Computed values

At the HSE06@PBE level, 8H-SiC [P63mc] (-1.5% biaxial strain in the (10-10) plane) shows a computed electronic band gap of 2.60 eV. Experimentally, unstrained SiC (8H, P63mc) has a band gap of 2.86 eV (indirect, exciton gap). According to GGA-PBEsol, InAlP2 [P3m1] (+2% biaxial strain in the (11-20) plane) has a mean atomic volume of 23.4 A^3/atom. At the GGA-PBEsol level, In2Al3P2As3 [R3m] (at 2 GPa) shows a harmonic average of the effective mass of holes over crystal directions of 0.229 mₑ. At the GFN1-xTB (tight binding) level, GaAlP2 [P-4m2] (-1% biaxial strain in the (001) plane) shows a strain energy Es of 1.430 meV/atom and an average in-plane stress (tensile positive) of -1.078 GPa.